* Ag$_6$GeO$_4$(SO$_4$) (No. 141), absolute temperature 300 K: r2SCAN upper cut-off frequency enclosing 90% of the integrated spectral thermal conductivity κ(ω) for 100 nm grains 183 1/cm
* disilicon dinitride oxide (No. 36), Cl incorporated on the O sublattice, growth conditions giving the lowest defect formation energy: r2SCAN with HSE06 band edges (remark: further charges may be stable) defect formation energy of the +1 charge state for E$_F$ at the valence band edge -1.20 eV